NbSbS (Immm) by GGA-PBEsol -> computed band gap 0.0 eV
tetragonal Rh2LaB2O (I4/mmm), +3% shear, axes [110] and [001] by PET-MAD-S 1.6 (machine-learned potential) (remark: without LO-TO splitting) -> top optical phonon 668 cm⁻¹
ZrTi2NbN4 (P4/mmm) by SevenNet-0 (machine-learned potential) -> lowest optical phonon at the zone centre (negative if imaginary) 73.92 cm⁻¹
rutile-type RuO2, biaxially strained by +3% in the (110) plane, cell otherwise fixed by HSE06 -> density of states within about 0.2 eV of the Fermi level 0.176 states/eV per atom, energy relative to the unstrained cell 41.81 meV/atom, mean in-plane stress, positive in tension 20.27 GPa
zinc-blende MgSe (F-43m), under biaxial strain of +1.2% in the (111) plane by DD-r2SCANH -> computed smallest direct gap 4.422 eV [measured: unstrained MgSe (zinc blende, F-43m): band gap = 4.05 eV (300 K)]
HfPdCuGa (F-43m) by r2SCAN+rVV10 -> energy of formation -0.5 eV per atom
tetragonal AlCd2Ca3 (P4/mmm) by GGA-PBEsol -> volume 26 Å³ per atom
Ru2CoCu (R-3m) by AM05 -> density of states within about 0.2 eV of the Fermi level 1.179 states/eV per atom, mean Fermi velocity 3.492 10⁵ m/s, spin polarisation near the Fermi level 4.22 %, largest spin moment on one atom 0.989 μB
Hf6TeSe3 (Amm2), +1% biaxial strain in the (001) plane by optB88-vdW -> density of states within about 0.2 eV of the Fermi level 0.371 states/eV per atom
Ba6MgZnSe8 (R32) by MACE-MPA-0 (machine-learned potential) -> shear modulus (Hill average) 19.24 GPa, Young's modulus (Hill average) 48.80 GPa, elastic constant C11 68.20 GPa, elastic constant C12 23.68 GPa, elastic constant C13 18.98 GPa, elastic constant C33 57.78 GPa
orthorhombic CrNb7 (Cmmm) by GGA-PBEsol -> computed band gap 0.0 eV
rhombohedral SnCd3S3Te (R3m) by WC (remark: doubtful: it includes the strain energy of another functional's geometry) -> energy of formation -0.4 eV per atom
trigonal ZnCd2F6 (P-3m1) by r²SCAN -> lowest optical phonon at the zone centre (negative if imaginary) -166.5 cm⁻¹, mean electronic relative permittivity 2.878, long-wavelength refractive index (mean over directions) 1.696, birefringence (extraordinary less ordinary index) 0.033
orthorhombic In3Nb2HfTi6 (Cmmm) by r²SCAN -> volume 19 Å³ per atom
tetragonal Mn2Sr2OTe2F2 (I4/mmm) by r2SCAN+rVV10 -> volume 20 Å³ per atom
Mg5S4Te (I-4m2), +2% biaxial strain in the (001) plane by LDA -> computed smallest direct gap 1.912 eV